formula & space group & case & functional & remark & result \\
\hline
Ga₈TeSe₄S₃ & P3m1, trigonal & neutral gallium-on-selenium antisite defect (GaSe) (site 2 of 4), 48-atom supercell & r2SCAN+D3(BJ) & - & highest spin magnetic moment among all atomic sites 0.123 Bohr magnetons \\
(010) arsenopyrite-type FeAsSe surface & - & 14.5 Å thick film & HLE16 & - & WF 5.72 eV \\
(010) Rb₂ZrCl₄Br₂ surface & C2/m, monoclinic & 7.2 Å thick film & PET-OMAD-S+D3(BJ) (machine-learned potential) & doubtful & surface energy σ 0.23 J m⁻² \\
(001) SiGe surface & P4₁22, tetragonal & H-passivated thin film, t = 9.7 Å & HSE06 & - & calculated minimum vertical band gap 1.924 eV \\